[RPBE ΔSCF on r2SCAN+rVV10 geometries] Ru(0001) (clean surface), Ru atom (in C9H9O3Ru; bonded to 7 C) of the adsorbed product of the step Ru(dmbd)(CO)3 → C9H9O3Ru* + H* (Ru(dmbd)(CO)3 dissociates at a C-H bond of one of the diene's methyls; dmbd = 2,3-dimethylbutadiene), at a coverage of 0.99/nm² (remark: its lab check passed, but had no case like this; the product may have lower forms; a charge-transfer final state, so the main line may lie higher; less sure for a transition metal in a compound): core-level Ru 3d5/2 binding energy (from the Fermi level, calibrated to one measured line) = 281.15 eV, core-level Ru 3d5/2 binding-energy shift (relative to the substrate's own line) = 1.16 eV